perturbation theory (r2SCAN) gives SnPbGeTe3 (space group Cm) (temperature: 600, bands: hse06, carriers: holes, doping: 19) an electronic permittivity, as AMSET was given it of 25.5.